Computed values

tetragonal Zr$_{2}$Ni$_{2}$InSb (zirconium nickel indium antimonide) (space group No. 122); r²SCAN shifted to the HSE06 gap; refractive index at 589 nm (across c) 4.42; refractive index at 589 nm (along c) 4.53
Ba2ZnPtO6 (space group Fm-3m); r2SCAN; states at Fermi level with spin-orbit coupling 0.30 per eV per atom